1. Sc12TiAl3 in P4/mmm, La at the Sc position (La_Sc) (site 1 of 5), 1 in every 24 substituted: r²SCAN lattice constant a 4.430 Å, lattice constant c 18.10 Å, mean distance from the doped site to its 12 nearest neighbours 3.203 Å, change in volume per atom 1.035 %
2. In6GaPAs6 in R3m: r²SCAN lattice constant a 4.256 Å, lattice constant c 73.11 Å
3. 211 MAX phase Ti2AlC, Zn at the Ti position (Zn_Ti), 1 in every 16 substituted: r²SCAN lattice constant a 3.052 Å, lattice constant c 13.73 Å, mean distance from the doped site to its 3 nearest neighbours 2.224 Å, change in volume per atom -0.128 %
4. hexagonal delafossite ScCuO2, Na at the Cu position (Na_Cu), 1 in every 8 substituted: r²SCAN lattice constant a 3.214 Å, lattice constant c 11.50 Å, mean distance from the doped site to its 2 nearest neighbours 2.057 Å, change in volume per atom 1.180 %
5. Zr3CN2 in P-6m2, Mo substituting for Zr (site 2 of 4), 5.56% Mo: r²SCAN lattice constant a 3.203 Å, lattice constant c 16.59 Å, mean distance from the doped site to its 6 nearest neighbours 2.256 Å, change in volume per atom -1.129 %
6. Cu2TeBr6 in R-3: r2SCAN+D3(BJ) lattice constant a 6.774 Å, lattice constant c 19.01 Å
7. Hf6MoAl in I4/mmm: r²SCAN lattice constant a 4.566 Å, lattice constant c 15.64 Å, density 12.16 g/cm³, mean distance to the nearest neighbour 2.946 Å, shortest distance between two atoms 2.885 Å
8. 2H-CuAlO2 in P63/mmc, Pt substituting for Al, 12.5% Pt: r²SCAN lattice constant a 2.892 Å, lattice constant c 11.34 Å, mean distance from the doped site to its 6 nearest neighbours 2.074 Å, change in volume per atom 3.761 %
9. Cs3IrH6 in Fm-3m: HSE06 lattice constant a 9.120 Å, density 5.227 g/cm³, mean distance to the nearest neighbour 2.120 Å, shortest distance between two atoms 1.680 Å
10. Sc5MoN6 in C2/m, P at the N position (P_N) (site 2 of 2), 1 in every 18 substituted: r²SCAN lattice constant a 5.507 Å, lattice constant b 9.523 Å, lattice constant c 5.507 Å, mean distance from the doped site to its 6 nearest neighbours 2.386 Å, change in volume per atom 3.393 %
11. TiAl2 in Cmmm, Ru substituting for Ti, 1 in 12: r²SCAN lattice constant a 3.930 Å, lattice constant b 12.08 Å, lattice constant c 3.943 Å, mean distance from the doped site to its 12 nearest neighbours 2.807 Å, change in volume per atom -0.753 %
12. Hf2MoGa5 in I4/mmm: r²SCAN lattice constant a 5.717 Å, lattice constant c 8.109 Å
13. Cd2Zn5S7 in Cm: r²SCAN lattice constant a 12.96 Å, lattice constant b 3.888 Å, lattice constant c 11.76 Å
14. RbKAlF5 in Pmmm, H substituting for F (2-fold site), 1 in 20: HSE06 lattice constant a 3.700 Å, lattice constant b 5.978 Å, lattice constant c 6.311 Å, mean distance from the doped site to its 2 nearest neighbours 1.782 Å, change in volume per atom -0.559 %
15. Zn2In2S5 in R3m, Se at the S position (Se_S) (next to 1 Zn), 1 in every 20 substituted: r2SCAN+D3(BJ) lattice constant a 3.871 Å, lattice constant c 45.51 Å, mean distance from the doped site to its nearest neighbour 2.332 Å, change in volume per atom 0.632 %
16. tungsten monohydride (WH) in P-3m1, Mo at the W position (Mo_W), 1 in every 18 substituted: r²SCAN lattice constant a 2.927 Å, lattice constant c 4.730 Å, mean distance from the doped site to its 6 nearest neighbours 2.053 Å, change in volume per atom -0.049 %